DFT results

Calculations on HfTiO4 [P21] (+3% uniaxial strain along [001], other dimensions held) with DFT (r2SCAN) yield an axial stress under uniaxial loading (tensile positive) of 8.904 GPa.
With DFT-PBEsol, we obtain for CuIn2SbS2 [I-4m2] a ΔHf of -0.28 eV/atom.
Calculations on Cd2SbBr [R-3m] with TPSS yield a calculated VBM–CBM gap of 0.00 eV.
Calculations on 27R-SiC [R3m, rhombohedral] (+2.4% biaxial strain in the (0001) plane, other dimensions held) with GFN1-xTB (tight binding) yield a hole eff. mass (directional harmonic avg.) of 0.748 m_0. When unstrained SiC (4H, P63mc) is measured, the hole mass is 1 m_e (300 K).
Calculations on orthorhombic HfZrO4 [Pmmn, orthorhombic] (+1% uniaxial strain along [100]) with DFT (LDA) yield a d_max from Zr to its first coordination shell of 2.334 angstrom and a mean lateral strain ε_lat of -0.330 %.
Calculations on hexagonal Hf5CuSn3 [P63/mcm, hexagonal] (+2% biaxial strain in the (0001) plane, other dimensions held) with DFT-PBEsol yield a calculated VBM–CBM gap of 0.00 eV.
Calculations on tetragonal SrAl2HfO6 [P4/mmm, tetragonal] (on the lattice of BaAl2HfO6) with DFT (r2SCAN) (remark: doubtful) yield a hole eff. mass (directional harmonic avg.) of 0.888 m_0.
With DFT-PBEsol, we obtain for hexagonal MoCrC2 [P63/mmc, hexagonal] (remark: doubtful: the average over energy may be far from the value at the Fermi level itself, and can even change the other way) an average DOS within approximately ±0.2 eV of the Fermi level of 0.313 states/eV per atom.